Computed values

At the LDA level, BiAsTe3 in C2/m, no. 12 shows a mean atomic volume of 30.6 Å3/atom. According to PET-MAD-S 1.6 (machine-learned potential), In3Pd2Y3 in P-62m, no. 189 has a mean atomic volume of 23.4 Å3/atom.